| Compound | Space group | Functional | Result | lab value |
|---|---|---|---|---|
| Mn₅Ga₃ | #123 | r²SCAN | net spin moment 0.00 μB per atom | - |
| FeCoSi | #44 | r²SCAN | net spin moment 1.00 μB per atom | - |
| Ti6OsSi | Pm-3 | r²SCAN | net spin moment 0.50 μB per atom | - |
| HfCo3 | Pm-3m | PBE | maximum on-site magnetic moment 1.06 Bohr magnetons; saturation magnetization 0.61 T; abs((N_↑ − N_↓)/(N_↑ + N_↓)) at E_F 91 %; ferromagnetic stabilization energy relative to the lowest competing magnetic order 32 meV per magnetic atom | HfCo3 (C15, Fd-3m): saturation moment per atom 0.09 μB |
| LiLaSiS₄ | #40 | HSEsol | net spin moment 0.00 μB per atom | - |
| TlCrO₂ | #166 | r²SCAN | V/N 13.2 Å³ per atom | - |
| ScWCl6 | Fm-3m | r²SCAN+rVV10 | formation enthalpy -1.52 eV per atom | - |
| Ca₆Cu₂Sn₂Se₉ | #166 | r²SCAN | ρ_calc 4.64 g/cm^3; energy above the lowest-energy combination of other phases 54 meV/atom; energy of cohesion 4.15 eV per atom | - |
| NaCuMnS₂ | #10 | PBE | V/N 18.1 Å³ per atom | - |
| TlBiF₄ | #26 | HSE06 | calculated E_gap 4.88 eV | - |
| Fe₃V₃Mo₂O₁₈ | #11 | r²SCAN+U | calculated E_gap 2.29 eV | - |
| Pb₆Mn₆O₁₉ | #166 | r²SCAN+U | maximum on-site magnetic moment 2.57 Bohr magnetons; saturation magnetization 0.47 T; abs((N_↑ − N_↓)/(N_↑ + N_↓)) at E_F 100 %; ferromagnetic stabilization energy relative to the lowest competing magnetic order 23.8 meV per magnetic atom | - |
| TlBiPo2 | P63/mmc | HSE06 | calculated smallest valence-to-conduction band separation at the same k-point 0.42 eV | - |
| Na₂Bi₂Al₂O₇ | #147 | r²SCAN, on the structure from r²SCAN | electronic contribution to the dielectric constant (r2SCAN) 3.35 | - |
| Ba₂LaTaO₆ | #36 | r²SCAN | shear modulus 28 GPa; tensile modulus 73 GPa | - |
| Mn₂As₂O₅ | #5 | r²SCAN+U | maximum on-site magnetic moment 4.04 Bohr magnetons; saturation magnetization 0.00 T; ferromagnetic stabilization energy relative to the lowest competing magnetic order -52 meV per magnetic atom | - |